a Ge dangling bond (backed by three Ge) near the interface of GeO2 on Ge(001), 1.5 Å into the Ge from interface 2 / hybrid DFT (HSE06) (remark: one site in one model) / net spin moment (charge state +1) 0.00 μB / length of the Ge atom's shortest bond, to Ge (charge state +1) 2.404 Å / intrinsic atomic orbital (IAO) charge of the Ge atom (charge state +1) 0.18 e
MoS2 (2H, freestanding monolayer, 4% biaxial tension) with O in place of one S atom / hybrid DFT (HSE06) (remark: such sites, shapes and spins missed their lab check) / net spin moment (charge 0) 0.0 μB / distance from the O atom to its nearest neighbour, Mo (charge 0) 2.07 Å / Bader charge of the O atom (charge 0) -1.09 e
Pd adatom on free-standing monolayer 2H-MoSe2 / hybrid DFT (HSE06) (remark: such sites, shapes and spins missed their lab check) / net spin moment (charge +1) 1 μB / distance from the Pd atom to its nearest neighbour, Se (charge +1) 2.45 Å / height of the Pd atom above the sheet's outer atomic plane (charge +1) 1.64 Å / Bader charge of the Pd atom (charge +1) 0.31 e / net spin moment (charge 0) 0.0 μB / distance from the Pd atom to its nearest neighbour, Se (charge 0) 2.44 Å
substitutional Au on the Te site in freestanding 2H-MoTe2 monolayer / hybrid DFT (HSE06) (remark: such sites, shapes and spins missed their lab check) / net spin moment (charge +1) 0.0 μB / distance from the Au atom to its nearest neighbour, Mo (charge +1) 2.75 Å / Bader charge of the Au atom (charge +1) -0.36 e / net spin moment (charge 0) 1 μB / distance from the Au atom to its nearest neighbour, Mo (charge 0) 2.73 Å / Bader charge of the Au atom (charge 0) -0.40 e